Computed values

| Compound | Symmetry | Theory | Optical absorption edge at 1 μm⁻¹ (direct transitions only) [eV] | Calculated offset of the absorption onset above the band gap [eV] | Optical absorption edge at 10 μm⁻¹ (direct transitions only) [eV] | Direct absorption coefficient at 589 nm [per μm] | Theoretical maximum power conversion efficiency of a 0.5 μm thick solar cell from direct absorption [%] |
|---|---|---|---|---|---|---|---|
| BaSc2F8 | C2 | r²SCAN shifted to the HSE06 gap | 8.99 | 0.11 | 9.22 | 0.00 | 0.0 |
| UTaO5 | P2221 | r²SCAN+U shifted to the HSE06 gap | 3.69 | 0.51 | 4.58 | 0.00 | 0.6 |